Q: What does r²SCAN give for SrAu2Sn2 [I4/mmm, No. 139]?
A: The imaginary dielectric function ε_2 (interband only) at 0.5 eV is 36, the imaginary dielectric function ε_2 (interband only) at 0.75 eV is 20, the imaginary dielectric function ε_2 (interband only) at 1 eV is 10, the imaginary dielectric function ε_2 (interband only) at 1.25 eV is 8.1, the imaginary dielectric function ε_2 (interband only) at 1.5 eV is 11 and the imaginary dielectric function ε_2 (interband only) at 2 eV is 22.

Task: estimate the r²SCAN result for YScPt6 [P4/mmm].
Answer: ε_1 at 633 nm 22 and imaginary relative permittivity (2nk) at 633 nm 24

Task: estimate the HSE06 result for Na2MnFeF7 [Imma, No. 74].
Answer: size of the largest magnetic moment inside any manganese atomic sphere 4.18 Bohr magnetons and size of the largest magnetic moment inside any iron atomic sphere 4.10 Bohr magnetons

Q: What does r2SCAN+rVV10 give for Y3In3ZrSe8 [R-3m, No. 166]?
A: The ΔE_f is -1.5 eV/atom.

Task: estimate the r²SCAN result for LaInGe [Cmcm, No. 63].
Answer: L* value 76, redness (a*) 0.00, b* value -2 and C* (CIELAB color) 2

Task: estimate the r²SCAN result for Sc3TaMn8 [P1, No. 1].
Answer: 3d orbital population per Sc atom (occupied states) 2.0, DOS-weighted average of E − E_F over occupied Sc 3d states -1.58 eV, 5d orbital population per Ta atom (occupied states) 4.2, DOS-weighted average of E − E_F over occupied Ta 5d states -1.77 eV, 3d orbital population per Mn atom (occupied states) 5.7 and DOS-weighted average of E − E_F over occupied Mn 3d states -2.82 eV

Q: What does r2SCAN with spin–orbit coupling give for C5H8O5Zn [P2_1/c, No. 14]?
A: The valence-band spin splitting is 0.00 meV, the spin-splitting coefficient α_VB is 0.00 eV Å, the energy separation of the spin-split conduction bands is 0.00 meV and the spin-splitting parameter α of the conduction band is 0.00 eV Å.

Q: What does r²SCAN give for TiV4 [P42/mnm]?
A: The 3d orbital population per Ti atom (occupied states) is 3.0, the DOS-weighted average of E − E_F over occupied Ti 3d states is -1.12 eV, the 3d orbital population per V atom (occupied states) is 4.0 and the DOS-weighted average of E − E_F over occupied V 3d states is -1.32 eV.

Task: estimate the r²SCAN result for AgBi(SO4)2 [R-3, No. 148].
Answer: Pugh's ratio B/G 2.61, longitudinal sound velocity 3.57 km s⁻¹, transverse wave speed c_T 1.80 km s⁻¹, average elastic wave velocity v_m 2.01 km s⁻¹, Debye temperature (Θ_D) 255 K and minimum lattice thermal conductivity κ_min 0.72 W m⁻¹ K⁻¹

Task: estimate the r²SCAN result for NbVAs2 [Pnma, No. 62].
Answer: mean atomic spin moment of vanadium including its induced spin density 1.35 Bohr magnetons

Q: What does r²SCAN give for La3Ir7Ga2 [R-3m]?
A: The Bader volume averaged over La sites is 19.2 Å^3, the Bader volume averaged over Ir sites is 19.8 Å^3 and the Bader volume averaged over Ga sites is 12.0 Å^3.

Q: What does r2SCAN+U give for NiSbBO5 [C2/c, No. 15]?
A: The 3d orbital population per Ni atom (occupied states) is 8.2, the mean energy of the filled nickel 3d states measured from the valence band edge is -2.79 eV, the 5s orbital population per Sb atom (occupied states) is 0.7, the mean energy of the filled antimony 5s states measured from the valence band edge is -8.92 eV, the 5p orbital population per Sb atom (occupied states) is 1.1 and the mean energy of the filled antimony 5p states measured from the valence band edge is -5.62 eV.